HISS predicts that Y4Se3S3 [Pmc21] (on the lattice of La4Se3S3) (remark: doubtful: a control may not isolate what it is meant to, or may not be quite as described) has a theoretical electronic band gap of 2.28 eV.